First-principles data

We ran GGA-PBEsol on the band of the Si-O stretch of OH bonded to Si (mixed with the motion of the slab's own bonds; the lower in wavenumber of 2 such; one mode per cell) at the reacting site before the step O-HfCl3* + N2H4 → O-HfCl2(NHNH2)* + HCl (earlier: HfCl4 binds at O-H and loses Cl as HCl) on α-cristobalite SiO2(101) with a single-silanol density of 4.9 nm⁻² (1.6 nm² cell) (remark: not checked against measurements; rough, from few k-points) and found that its infrared intensity (per cell, summed over both in-plane directions) is 120 km/mol.